When Al2AsSb(11-20) (space group P3m1) (8.3-Å-thick slab) is calculated with vdW-DF3-opt1, the ionization potential is 5.29 eV.

We ran rev-vdW-DF2 on the (11-20) surface of Rb2KAt3 (space group P-3m1) (10.4 Å film) and found that its calculated band gap is 2.59 eV.

We ran HISS on the (11-20) surface of AlSnO3 (space group P-31m) (7.5 Å film) (remark: doubtful: a missing or small moment may come from starting with too little spin, or none) and found that its work function is 3.84 eV.

When La replacing Ba (LaBa) in Ba2MgPd4In3 (space group C222) (1-in-6 replacement) is calculated with DFT (r2SCAN), the substitution energy is -0.26 eV.

We ran HSE12s on Ag2CuIn4(001) (space group C2/m) (5.4-Å-thick slab) and found that its work function is 4.19 eV.

We ran DFT (PBEsol) on La6Au3Cd2Cu10Sn9 (space group C2) (intermediate defect pair) and found that its density of states within about 0.4 eV of the Fermi level is 0.430 states/eV per atom.

When a freestanding sheet of Mo4Se7S (space group R3m) (2L) is calculated with rev-vdW-DF2 (remark: doubtful), the electron affinity is 4.14 eV.

When Ba2Y2Bi2S(100) (space group I4/mmm) (7.7-Å-thick slab) is calculated with hybrid DFT (HSE06), the work function is 2.75 eV.